Computed values

compound & space group & system & functional & remark & result \\
\hline
CuAgZnBr$_4$ & P1 & ordered, space group P1, 50% unlike pairs & r2SCANh & - & calculated energy gap 2.47 eV \\
LuGaB$_2$O$_6$ & R-3 & - & MVS & - & m$_e$* 0.56 m_0 \\
Y$_4$AuAl$_3$ & Pmm2 & - & PET-OMat-S (machine-learned potential) & - & G$_{VRH}$ 32.76 GPa; polycrystalline Young's modulus (Hill) 83.80 GPa; ν (Hill average) 0.279; polycrystalline longitudinal sound velocity 4.468 km s⁻¹; transverse elastic wave velocity in the polycrystal 2.474 km s⁻¹; Debye temperature derived from elastic moduli 282.3 K \\
AuMnS$_2$ & P2/c & - & r2SCAN meta-GGA & doubtful: it relaxed to a cell whose proportions differ from the given one's by over 8% & net spin moment 1.00 μ_B/atom \\
Na$_2$Y$_2$SbCl$_5$ & I4/mmm & under 1 GPa pressure & N12 & - & calculated minimum direct band gap 0.161 eV \\
Sr$_2$AuAsO$_6$ & C2/m & (010) biaxial strain, ε = +0.75% & HSE06 hybrid DFT & - & m$_e$* 2.65 m_0 \\
In$_6$AlAs$_6$P & R3m & (0001) biaxial strain, ε = -1% & HSE06 hybrid DFT & - & calculated minimum direct band gap 0.781 eV; E$_{strained}$ − E$_{unstrained}$ 2.270 meV atom⁻¹; mean biaxial stress (tension positive) -1.412 GPa \\
Cs$_2$NaYbCl$_6$ & Fm-3m & - & r2SCAN meta-GGA & - & m$_e$* 1.22 m_0 \\
WMo$_2$TaSe$_8$ & P3m1 & - & rVV10 & without LO-TO splitting & maximum zone-center phonon frequency (no LO-TO splitting) 323 cm-1 \\
C$_6$H$_2$Br$_2$N$_2$O & P2$_1$2$_1$2$_1$ & under 1 GPa pressure & HSE12s & - & m$_e$* 2.99 m_0 \\
RuIr$_3$O$_8$ & Immm & - & MS2 & - & calculated energy gap 0.00 eV \\
Zr2SiC & P63/mmc & - & DFT-LDA & - & average DOS within approximately ±0.2 eV of the Fermi level 0.369 states/eV per atom \\
InBi4Se7 & P-3m1 & +2% biaxial strain in the (0001) plane, other dimensions held & rVV10 & - & E$_{strained}$ − E$_{unstrained}$ 6.652 meV atom⁻¹; mean biaxial stress (tension positive) 1.802 GPa \\
tantalum ditelluride (TaTe$_2$) & Pa-3 & - & r2SCAN+D3(BJ) & - & average DOS within approximately ±0.4 eV of the Fermi level 1.132 states/eV per atom; energy relative to the 1T phase 394.8 meV atom⁻¹ \\
Au$_5$Ge & R32 & - & DFT-LDA & - & average DOS within approximately ±0.2 eV of the Fermi level 0.288 states/eV per atom \\
AgIn3As2S2 & P-4m2 & - & PET-MAD-S 1.6 (machine-learned potential) & - & elastic modulus C$_{44}$ 17.34 GPa; ν (Hill average) 0.365; polycrystalline longitudinal sound velocity 3.812 km s⁻¹; transverse elastic wave velocity in the polycrystal 1.756 km s⁻¹; Debye temperature derived from elastic moduli 197.6 K \\